Crystal, Symmetry, System, Theory, Density of states within about 0.2 eV of the Fermi level [states/eV per atom], Mean Fermi velocity [10⁵ m/s]
ZrMoN2, "P-6m2, No. 187", +1% isotropic strain within the (0001) plane, DFT (PBE), 0.259, 2.355